Simulation summary

NiCu2Zn [P4/mmm]
functional: OFR2
density: 9.19 g/cm³
states at Fermi level: 0.25 per eV per atom

ScNbGe [P4/nmm]
functional: DFT-r2SCAN
density: 6.13 g/cm³
energy above competing phases: -28 meV/atom
cohesive energy: 5.50 eV/atom
states at Fermi level: 0.45 per eV per atom

HfZr3O8 [I-42m]
functional: DFT-r2SCAN
density: 7.14 g/cm³
energy above competing phases: 32 meV/atom
cohesive energy: 7.57 eV/atom

Ga2TeSe2 [Cc]
functional: r²SCAN+rVV10
density: 5.33 g/cm³
energy above competing phases: 30 meV/atom
cohesive energy: 3.36 eV/atom

VWSe4 [P-6m2]
functional: r²SCAN+rVV10
density: 7.40 g/cm³
energy above competing phases: 4 meV/atom
cohesive energy: 4.75 eV/atom
states at Fermi level: 0.07 per eV per atom

Ba3In2P4 [C2/c]
functional: r²SCAN+rVV10
density: 4.72 g/cm³
energy above competing phases: -24 meV/atom
cohesive energy: 3.93 eV/atom

AgAu2InSb2 [Cmcm]
functional: r²SCAN+rVV10
density: 10.37 g/cm³
energy above competing phases: 91 meV/atom
cohesive energy: 3.20 eV/atom
states at Fermi level: 0.33 per eV per atom

In2AlP3 [I-4m2]
functional: r²SCAN+rVV10
density: 4.09 g/cm³
energy above competing phases: 14 meV/atom
cohesive energy: 3.74 eV/atom

In6IrO12 [R-3]
functional: r²SCAN+rVV10
density: 7.73 g/cm³
energy above competing phases: 17 meV/atom
cohesive energy: 4.68 eV/atom

TlSbP2Se6 [P21]
functional: r²SCAN+rVV10
density: 5.29 g/cm³
energy above competing phases: -18 meV/atom
cohesive energy: 3.11 eV/atom

KYTe2 [R-3m]
functional: r²SCAN+rVV10
density: 4.54 g/cm³
energy above competing phases: -161 meV/atom
cohesive energy: 4.22 eV/atom

Gd(OH)S [P21/m]
functional: DFT-r2SCAN
density: 5.32 g/cm³
energy above competing phases: -14 meV/atom
cohesive energy: 5.26 eV/atom

SrCa3Mg4Si8O24 [P2]
functional: DFT-r2SCAN
density: 3.41 g/cm³
energy above competing phases: 2 meV/atom
cohesive energy: 6.20 eV/atom

Ca23Ge4SbO32 [Amm2]
functional: DFT-HSE06
density: 3.66 g/cm³
energy above competing phases: 121 meV/atom

Pd3Se [Cmcm]
functional: DFT-r2SCAN
density: 9.93 g/cm³
energy above competing phases: 20 meV/atom
cohesive energy: 3.90 eV/atom
states at Fermi level: 0.26 per eV per atom

SrAl2As2 [P63/mmc]
functional: DFT-r2SCAN
density: 3.91 g/cm³
energy above competing phases: 48 meV/atom
cohesive energy: 3.76 eV/atom

MnCo2Ga8 [I4/mmm]
functional: DFT-r2SCAN
density: 6.90 g/cm³
energy above competing phases: 13 meV/atom
cohesive energy: 3.39 eV/atom
states at Fermi level: 0.24 per eV per atom

tetragonal pentatantalum trisilicide
functional: DFT-r2SCAN
density: 13.02 g/cm³
energy above competing phases: 52 meV/atom
cohesive energy: 7.30 eV/atom
states at Fermi level: 0.40 per eV per atom
expt.: density 13.06 g/cm³ (given as specific gravity)

HoGa31O48 [P1]
functional: r²SCANh
density: 6.83 g/cm³
energy above competing phases: 95 meV/atom

VNi2Pt [P4/mmm]
functional: DFT-r2SCAN
density: 12.23 g/cm³
cohesive energy: 5.24 eV/atom
states at Fermi level: 1.029 per eV per atom

Ag7Sn [Fm-3m]
functional: r²SCAN+rVV10
density: 10.30 g/cm³
energy above competing phases: 2 meV/atom
cohesive energy: 3.20 eV/atom
states at Fermi level: 0.20 per eV per atom

Sc3BiO [Pm-3m]
functional: r²SCANh
density: 6.51 g/cm³
energy above competing phases: 290 meV/atom

MgZn4O5 [Cmc21]
functional: DFT-r2SCAN
density: 5.13 g/cm³
energy above competing phases: 20 meV/atom
cohesive energy: 4.04 eV/atom

Ca8Tm4CuGa4Se20 [P1], NSP calculation
functional: r²SCAN+rVV10
density: 5.41 g/cm³
states at Fermi level: 0.098 per eV per atom